Calculated properties

| compound | symmetry | theory | remark | formation energy referenced to the Fm3̄m phases of Cu₆ZnO₈ and Ag₆ZnO₈ [meV per atom] |
|---|---|---|---|---|
| Cu₅AgZnO₈ | Immm, #71 | LDA | doubtful: it includes the strain energy of another functional's geometry | 3.708 |